Calculated properties

* Cs2La2S3 in R-3m: r2SCAN+rVV10 exfoliation energy 23.0 meV/Å², exfoliation energy without the dispersion term 18.6 meV/Å²
* tetragonal Ta52GaSe27 in I4: r2SCAN+D4 exfoliation energy 6.5 meV/Å²
* triclinic TcTi3AlCo8Si16O51 in P1: r2SCAN+U+rVV10 exfoliation energy 5.3 meV/Å²
* triclinic Ta2Co5Si2O14 in P-1: r2SCAN+U+rVV10 exfoliation energy 17.6 meV/Å²
* tetragonal Zr3CsTe2 in P4/nmm: r2SCAN+rVV10 exfoliation energy 12.8 meV/Å²
* monoclinic V2OF8 in Cc: r2SCAN+U+rVV10 exfoliation energy 15.6 meV/Å²
* trigonal HfSb6SiTe12 in P3m1: r2SCAN+rVV10 exfoliation energy 26.4 meV/Å², exfoliation energy without the dispersion term 8.6 meV/Å²
* monoclinic W3TeS5 in Pm: r2SCAN+rVV10 exfoliation energy 20.9 meV/Å²
* monoclinic SnOHF3 in P21/m: r2SCAN+rVV10 exfoliation energy 25.9 meV/Å², exfoliation energy without the dispersion term 13.1 meV/Å²
* orthorhombic Sc4Se3SCl4 in Cmm2: r2SCAN+D4 exfoliation energy 11.9 meV/Å²
* Mn3(SeO3)4 in P-1: r2SCAN+U+rVV10 exfoliation energy 22.4 meV/Å²
* TaSe in R-3m: r2SCAN+D4 exfoliation energy 18.5 meV/Å²
* monoclinic CoSeO3·H2O in P21/c: r2SCAN+U+rVV10 exfoliation energy 16.1 meV/Å²
* orthorhombic Ta5Se11 in Cmcm: r2SCAN+rVV10 exfoliation energy 27.2 meV/Å²
* orthorhombic HTeO3 in Pna21: r2SCAN+D4 exfoliation energy 37.8 meV/Å²
* Mg10(CN2)9BrCl in P2/m: r2SCAN+rVV10 exfoliation energy 15.9 meV/Å²
* monoclinic tantalum trisulphide in P21/m: r2SCAN+rVV10 exfoliation energy 27.5 meV/Å²
* orthorhombic Nb2Ta3O11F2 in Amm2: r2SCAN+D4 exfoliation energy 20.6 meV/Å², exfoliation energy without the dispersion term 10.6 meV/Å²
* trigonal dibismuth tritelluride in P-3c1: r2SCAN+D4 exfoliation energy 11.1 meV/Å²
* tetragonal LiNa2CN2 in P4/nmm: r2SCAN+rVV10 exfoliation energy 32.9 meV/Å², exfoliation energy without the dispersion term 28.3 meV/Å²
* tetragonal CuBiPbO2Se in P4/nmm, orbitals: Bi Cu O Pb Se: r2SCAN+rVV10 exfoliation energy 25.5 meV/Å², share of Bi s at the top of a free layer's filled states 4 %, share of Bi p at the top of a free layer's filled states 4 %, share of Cu s at the top of a free layer's filled states 0.00 %, share of Cu d at the top of a free layer's filled states 41 %, share of O s at the top of a free layer's filled states 0.00 %
* monoclinic tantalum(IV) telluride in C2/m: r2SCAN+D4 exfoliation energy 26.7 meV/Å², exfoliation energy without the dispersion term 13.0 meV/Å²
* monoclinic AsTe2 in C2/m: r2SCAN+D4 exfoliation energy 16.0 meV/Å², exfoliation energy without the dispersion term 3.9 meV/Å²
* hexagonal cobaltous chromate in P622: r2SCAN+U+rVV10 exfoliation energy 10.2 meV/Å²